Computed values

TlAuS2 (P4/mbm) / r²SCAN+rVV10 / bulk modulus (K): 37 GPa / rigidity modulus: 14 GPa / elastic modulus (E): 38 GPa
CoMnF8 (P-1) / r²SCAN+U / bulk modulus (K): 27 GPa / rigidity modulus: 16 GPa / elastic modulus (E): 41 GPa
MgRu4Sn3 (Im-3m) / r2SCAN / bulk modulus (K): 189 GPa / rigidity modulus: 102 GPa / elastic modulus (E): 259 GPa
KH3PO4Cl (P3) / r²SCAN+rVV10 / bulk modulus (K): 23 GPa / rigidity modulus: 9 GPa / elastic modulus (E): 25 GPa
LaPd3Pt2 (Cmmm) / r2SCAN / bulk modulus (K): 162 GPa / rigidity modulus: 59 GPa / elastic modulus (E): 158 GPa
Tl2CdHfSe4 (I-42m) / r²SCAN+rVV10 / bulk modulus (K): 32 GPa / rigidity modulus: 13 GPa / elastic modulus (E): 35 GPa
LuThIr (Pnma) / r2SCAN / bulk modulus (K): 91 GPa / rigidity modulus: 20 GPa / elastic modulus (E): 56 GPa
IrOs2O6 (P42/mnm) / PBEsol / bulk modulus (K): 305 GPa / rigidity modulus: 100 GPa / elastic modulus (E): 269 GPa
GaAlO3 (R-3) / r2SCAN / bulk modulus (K): 245 GPa / rigidity modulus: 127 GPa / elastic modulus (E): 325 GPa
IrSeI (F-43m) / r²SCAN+rVV10 / bulk modulus (K): 46 GPa / rigidity modulus: 23 GPa / elastic modulus (E): 60 GPa